At the r2SCAN+rVV10 level, a hexagonal barium chloride(21-30) slab shows a surface energy per unit area of 0.47 J m⁻².